Simulation summary

We ran hybrid DFT (HSE06) on a neutral Sb-on-Pd antisite (11-fold site) in BaPd6Sb4 (P-6m2) (33-atom cell, from the pure elements) (remark: doubtful: it includes the strain energy of another functional's geometry) and found that its energy of formation is 1.9 eV.
When a neutral Ge antisite on the Cu site (5-fold site) in La2PdCu3Ge4 (P-4m2) (calculated in a cell of 30 atoms) is calculated with DFT (r2SCAN), the electronic density of states near the Fermi level (within about 0.4 eV) is 0.368 states/eV per atom.
When a neutral Hf vacancy (next to 2 Hf and 7 Ir) in Hf4Ir3Cu (Pmm2) (calculated in a cell of 32 atoms) is calculated with TM, the electronic density of states near the Fermi level (within about 0.4 eV) is 0.617 states/eV per atom.
We ran DFT-PBEsol on Ti3VO8 (C222) and found that its net magnetization is 0.1 μB per atom.